Computed values

Formula	Case	Method	Remark	Result
amorphous Al2O3 with 7.2 OH per nm²	C atom (bonded to 3 H and N; one of 2 alike) of intact adsorbed HNMe2, coverage 0.90 per nm²	r2SCAN ΔSCF on r2SCAN+rVV10 geometries	one small patch, and a learned potential made the glass; the surface is metastable, as it has a lower form	C 1s XPS peak position on a binding-energy scale zeroed at the adsorbate-free surface's vacuum level and calibrated with one measured line 291.45 eV
clean (001) face of TiSi2 in the C54 structure	C atom (in C4H10N; bonded to 3 H and C, and to Ti of the surface) of reacted Ta(NtBu)(NEt2)3 (split into C12H29N3Ta (on Si and Ti) and C4H10N (on Si and Ti)), adsorbed at an areal density of 0.64/nm²	RPBE ΔSCF on r2SCAN+rVV10 geometries	its lab check passed, but had no case like this; the thin slab distorts; the surface is metastable, as it has a lower form; other products may be lower	binding energy of the C 1s photoemission line (zero at the Fermi level, calibrated using one measured line) 285.26 eV
dried amorphous SiO2, with strained, exposed Si and 1.4 free OH per nm²	C atom (in C6H10; bonded to 2 C, and to Si of the surface) of reacted 3-hexyne (inserted into a surface Si-O bond), coverage 0.69 per nm²	PBEsol ΔSCF on r2SCAN+rVV10 geometries	its lab check passed, but had no case like this; one small patch, and a learned potential made the glass; the surface is metastable, as it has a lower form; other products may be lower	C 1s XPS peak position on a binding-energy scale zeroed at the adsorbate-free surface's vacuum level and calibrated with one measured line 289.46 eV
Si0.5Ge0.5(100)-(2×1) slab whose dimer atoms each carry one H	C atom (in C4F6; bonded to 2 F and C, and to Si of the surface) of reacted hexafluorobutadiene (inserted into a surface Ge-Si bond), adsorbed at an areal density of 0.82/nm²	r2SCAN ΔSCF on r2SCAN+rVV10 geometries	its lab check passed, but had no case like this; one random arrangement of the alloy; other products may be lower	C 1s XPS peak position on a binding-energy scale zeroed at the adsorbate-free surface's vacuum level and calibrated with one measured line 293.64 eV
clean Si(100)-p(2×2) with buckled dimers	C atom (bonded to 3 H and Pt; C-Pt 2.03 Å; one of 2 alike) of intact adsorbed Pt(MeCp)Me3, adsorbed at an areal density of 0.85/nm²	HSE06 ΔSCF on r2SCAN+rVV10 geometries	its lab check passed, but had no case like this; partly dissociated, with a bond stretched by over 18%; at best metastable, as a reacted form is lower; less sure, as electrons probably drifted into a level that the hole pulls down	C 1s XPS peak position on a binding-energy scale zeroed at the adsorbate-free surface's vacuum level and calibrated with one measured line 289.46 eV
a-HfO2 functionalized with OH at 6.7 groups/nm²	C atom (bonded to H and 2 N; C-N 1.33 to 1.35 Å) of intact adsorbed 1,2,4-triazole, adsorbed at an areal density of 0.84/nm²	HSE06 ΔSCF on r2SCAN+rVV10 geometries	its lab check passed, but had no case like this; one small patch, and a learned potential made the glass; less sure, as electrons probably drifted into a level that the hole pulls down	C 1s XPS peak position on a binding-energy scale zeroed at the adsorbate-free surface's vacuum level and calibrated with one measured line 291.41 eV
bare Ir(111)	C atom (in C9H15Pt; bonded to 2 H and C, and to Ir of the surface) of the adsorbed product of the step Pt(MeCp)Me3 → C9H15Pt* + H* (Pt(MeCp)Me3 dissociates at a C-H bond of the ring's methyl), coverage 0.98 per nm²	RPBE ΔSCF on r2SCAN+rVV10 geometries	its lab check passed, but had no case like this; the product may have lower forms	binding energy of the C 1s photoemission line (zero at the Fermi level, calibrated using one measured line) 283.82 eV
bare Ru(0001) slab	C atom (in C6H13S; bonded to 3 H and C) of reacted HexSH (split into C6H13S (on Ru) and H (on Ru)), adsorbed at an areal density of 0.99/nm²	r2SCAN ΔSCF on r2SCAN+rVV10 geometries	its lab check passed, but had no case like this; other products may be lower	binding energy of the C 1s photoemission line (zero at the Fermi level, calibrated using one measured line) 284.46 eV